PET-MAD-S 1.6 (machine-learned potential) gives Ag2NiSn (F-43m) (-1% axial strain in the [001] direction) a V/N of 16.4 Å³ per atom.